With HSE06@PBE, we obtain for GeSi11 in #5 (+1.5% shear deformation between [100] and [010]) a theoretical lowest direct band-gap energy E_dir of 1.140 eV.